Computed values

| compound | symmetry | case | functional | remark | result |
|---|---|---|---|---|---|
| Ta₂Zr₂C₃ | C2/m | interstitial hydrogen atom (Hᵢ) | r2SCAN meta-GGA | - | binding energy of a single interstitial H atom 0.43 eV; relaxation volume of one H interstitial 0.7 Å^3; change in total magnetic moment of the cell on adding one H atom 0.00 μ_B |
| ScPd4Cd3 | I4/mmm | interstitial H | r2SCAN meta-GGA | - | binding energy of a single interstitial H atom -0.25 eV; relaxation volume of one H interstitial 3.3 Å^3; change in total magnetic moment of the cell on adding one H atom 0.00 μ_B |
| Ni₅Pr | P6/mmm | interstitial hydrogen atom (Hᵢ) | r2SCAN meta-GGA | 4f moments left out | binding energy of a single interstitial H atom 0.10 eV; relaxation volume of one H interstitial 3.0 Å^3; change in total magnetic moment of the cell on adding one H atom -0.30 μ_B |
| NiTiY | P4/nmm | interstitial hydrogen atom (Hᵢ) | r2SCAN meta-GGA | - | binding energy of a single interstitial H atom 0.80 eV; relaxation volume of one H interstitial 1.5 Å^3; change in total magnetic moment of the cell on adding one H atom 0.00 μ_B |
| wurtzite MgTe | P63mc | interstitial H | r2SCAN+rVV10 | - | binding energy of a single interstitial H atom -1.91 eV; relaxation volume of one H interstitial 1.0 Å^3; change in total magnetic moment of the cell on adding one H atom 1 μ_B |
| PtNiSi₂ | P2₁/m | interstitial hydrogen atom (Hᵢ) | r2SCAN meta-GGA | - | binding energy of a single interstitial H atom -0.94 eV; relaxation volume of one H interstitial 4.3 Å^3; change in total magnetic moment of the cell on adding one H atom 0.00 μ_B |
| 3R-Ni₁₉Pr₅ | - | interstitial hydrogen atom (Hᵢ) | r2SCAN meta-GGA | 4f moments left out | binding energy of a single interstitial H atom 0.34 eV; relaxation volume of one H interstitial 3.5 Å^3; change in total magnetic moment of the cell on adding one H atom -0.25 μ_B |
| Gd₂Te₅ | Cmcm | interstitial hydrogen atom (Hᵢ) | r2SCAN meta-GGA | - | binding energy of a single interstitial H atom -1.10 eV; relaxation volume of one H interstitial 7.6 Å^3; change in total magnetic moment of the cell on adding one H atom 0.02 μ_B |
| Fe₃MnSi₄ | R3 | interstitial hydrogen atom (Hᵢ) | r2SCAN meta-GGA | - | binding energy of a single interstitial H atom -0.60 eV; relaxation volume of one H interstitial 1.4 Å^3; change in total magnetic moment of the cell on adding one H atom -1.06 μ_B; net moment loss −ΔM on addition of one H atom 1.06 μ_B |
| La₈Ge₅Bi | I4̄ | interstitial hydrogen atom (Hᵢ) | r2SCAN meta-GGA | - | binding energy of a single interstitial H atom 0.79 eV; relaxation volume of one H interstitial 5.9 Å^3; change in total magnetic moment of the cell on adding one H atom 0.00 μ_B |
| Fe₄MnSi₃ | Amm2 | interstitial hydrogen atom (Hᵢ) | r2SCAN meta-GGA | - | binding energy of a single interstitial H atom 0.11 eV; relaxation volume of one H interstitial -0.2 Å^3; change in total magnetic moment of the cell on adding one H atom -0.67 μ_B; net moment loss −ΔM on addition of one H atom 0.67 μ_B |
| ZnMg₁₁Sc | C2/m | interstitial hydrogen atom (Hᵢ) | r2SCAN meta-GGA | - | binding energy of a single interstitial H atom 0.18 eV; relaxation volume of one H interstitial 1.1 Å^3; change in total magnetic moment of the cell on adding one H atom 0.00 μ_B |
| TaSc₅N₆ | C2/m | interstitial hydrogen atom (Hᵢ) | r2SCAN meta-GGA | - | binding energy of a single interstitial H atom -1.59 eV; relaxation volume of one H interstitial 3.6 Å^3; change in total magnetic moment of the cell on adding one H atom 0.00 μ_B |
| MoW₅ | Cmmm | interstitial hydrogen atom (Hᵢ) | r2SCAN meta-GGA | - | binding energy of a single interstitial H atom -0.77 eV; relaxation volume of one H interstitial 2.8 Å^3; change in total magnetic moment of the cell on adding one H atom 0.00 μ_B |
| Cu13Ge2 | P-1 | interstitial H | r2SCAN meta-GGA | - | binding energy of a single interstitial H atom -0.44 eV; relaxation volume of one H interstitial 2.7 Å^3; change in total magnetic moment of the cell on adding one H atom 0.00 μ_B |
| PbTe₃ | P4/mmm | interstitial hydrogen atom (Hᵢ) | r2SCAN+rVV10 | - | binding energy of a single interstitial H atom -0.58 eV; relaxation volume of one H interstitial 22.3 Å^3; change in total magnetic moment of the cell on adding one H atom 0.00 μ_B |